DFT results

| Formula | System | Theory | Remark | TS bond length of the new Cl-H bond [Å] | Ge–Ge separation in the transition state (bond formed in the reaction) [Å] | TS bond length of the scissile Ge-Cl bond [Å] | TS bond length of the scissile Ge-H bond [Å] |
|---|---|---|---|---|---|---|---|
| otherwise H-covered Si(110) | reaction GeCl3* + H* → GeCl2* + HCl(g) (elimination from an adsorbed fragment; the group's Cl leaves with the other site's H, and its Ge atom bonds to that site) at two bonded surface atoms (Ge-GeCl3 and Ge-H), 1.25 nm² cell | r2SCAN+rVV10 | the saddle may be that of another motion | 1.32 | 3.51 | 4.43 | 2.32 |